Task: estimate the LAK on r2SCAN geometries result for an O atom (neighbours Zn at 1.89 Å (which has 4 O), Zn at 1.95 Å (5 O), In at 2.02 Å (5 O); 3.09 Å from the defect) at an O vacancy (charge +2; the missing O was bonded to 1 In, 1 Ga and 2 Zn; nearest metals In at 2.4 Å, Zn at 2.4 Å, Ga at 2.6 Å, Zn at 3.0 Å and Zn at 3.2 Å) in a-InGaZnO$_4$ model prepared by cooling at 270 K/ps (remark: such values missed their lab check; a learned potential made the glass).
Answer: NQCC C_Q for ¹⁷O 3.55 MHz and η (EFG) 0.70